Simulation summary

[PBE] orthorhombic FePtPdNi intermetallic (space group Pmmm): length of lattice vector a = 3.667 Å, cell parameter along the b axis = 3.845 Å, unit cell dimension c = 3.871 Å, crystallographic density Dx = 12.65 g/cm^3, average distance from each atom to its closest neighbor = 2.657 Å, shortest Pt–X distance (X in the first shell) = 2.657 Å
[SevenNet-0 (machine-learned potential)] monoclinic Hf₂V₂Si₃Ge (space group Pm), +2.4% biaxial strain in the (001) plane: mean atomic volume = 16 Å³/atom
[r2SCAN] cubic tantalum silicide TaSi (space group Fm-3m) (remark: without LO-TO splitting): highest Γ-point phonon frequency = 359 cm^-1
[PBE] rhombohedral InGaAsSb (space group R3m): minimum optical phonon frequency ω_min at the Γ point (imaginary modes negative) = 42.05 cm^-1
[SevenNet-0 (machine-learned potential)] rhombohedral scandium lanthanum aluminum oxide Sc₂LaAlO₆ (space group R3): formation enthalpy = -3.4 eV atom⁻¹
[r2SCAN] MnFeP₂S₆, 2D sheet: highest spin moment of any atom = 4.353 μ_B
[LDA] K3NaCr2O8 (space group P-3m1), +3% uniaxial strain along [0001], other dimensions held (remark: doubtful): electron effective mass = 4.85 m₀
[PBE] tetragonal copper gallium scandium selenide Cu₂GaScSe₄ (space group I-4): electron effective mass = 0.77 m₀
[r2SCAN] chalcopyrite MgSiAs2 (space group I-42d): electron effective mass = 0.35 m₀
[MACE-MPA-0 (machine-learned potential)] monoclinic copper cadmium zinc oxide CuCdZn₂O₄ (space group Pm): bulk modulus = 112 GPa
[GLLB-SC] orthorhombic lead zirconium titanium oxide Pb₃ZrTi₂O₉ (space group Pmm2), +2% biaxial strain in the (010) plane (remark: doubtful): electron effective mass = 1.62 m₀
[PBE] rhombohedral Ca₂Nb₃Co₈Ni₆ intermetallic (space group R-3m): magnetization M = 0.5 μB/atom
[LDA] orthorhombic MnFePtPd intermetallic (space group Cmmm), on the lattice of MnFePtNi: D(E) averaged from about 0.2 eV below to about 0.2 eV above EF = 1.568 states/eV per atom, spin polarization near the Fermi level = 15.07 %, highest spin moment of any atom = 2.075 μ_B
[PBE+U] orthorhombic europium cobalt nickel phosphide EuCo₃Ni₂P₃ (space group Cmcm): formation enthalpy = -0.7 eV atom⁻¹
[PBE] monoclinic tin silicide Sn₅Si₇ (space group Cm), on the lattice of Ge5Si7: calculated bandgap = 0.0 eV
[r2SCAN] monoclinic scandium indium gallium nitride Sc₃InGa₂N₆ (space group C2/m), C2/m order with 53% unlike pairs: crystallographic density Dx = 5.937 g/cm^3, average distance from each atom to its closest neighbor = 2.177 Å
[PBE] orthorhombic hafnium niobium oxide HfNb₃O₈ (space group Immm), -2% biaxial strain in the (001) plane: mean atomic volume = 12 Å³/atom
[r2SCAN] tin(IV) selenide, 2D sheet, +2.4% uniaxial strain in its plane, at right angles to a shortest lattice vector, other dimensions held: calculated bandgap = 1.0 eV
[r2SCAN] monoclinic magnesium cobalt oxide MgCoO₂ (space group P2₁/m): magnetization M = 0.0 μB/atom
[PBE] tungsten disulphide, 2D sheet, +0.75% uniaxial strain in its plane, at right angles to a shortest lattice vector: transverse in-plane strain ε_trans = -0.122 %
[Stillinger-Weber (force field)] trigonal Zn₈S₇Se (space group P3m1), at 15 GPa: mean atomic volume = 18 Å³/atom
[PBE] IrCo2Ni (space group P4/mmm), at 12 GPa (remark: without LO-TO splitting): highest Γ-point phonon frequency = 266 cm^-1
[PBEsol] hexagonal In₂CO (space group P-6m2): formation enthalpy = -0.1 eV atom⁻¹
[PW91] tetragonal strontium vanadium carbide SrV₂C₂ (space group P4mm), spins ferromagnetic: D(E) averaged from about 0.4 eV below to about 0.4 eV above EF = 0.719 states/eV per atom, spin polarization near the Fermi level = -1.60 %, highest spin moment of any atom = 0.126 μ_B